First-principles data

DFT (r2SCAN) run on monoclinic ZnFeSc4 in C2/c (remark: elastically unstable) finished: elastic constant C46 = -7.1 GPa
DFT (r2SCAN) run on tetragonal SnZn2SiP4 in I-4 finished: elastic constant C16 = -0.9 GPa
DFT (r2SCAN) run on monoclinic TiSrGeO5 in P21/c finished: elastic constant C44 = 25.0 GPa, elastic constant C55 = 75.5 GPa, elastic constant C66 = 57.5 GPa, elastic constant C15 = 52.3 GPa, elastic constant C25 = 11.8 GPa, elastic constant C35 = 3.3 GPa
r2SCAN+rVV10 run on triclinic VPt2S6 in P-1 finished: elastic constant C45 = -10.5 GPa, elastic constant C46 = -3.1 GPa, elastic constant C56 = 3.8 GPa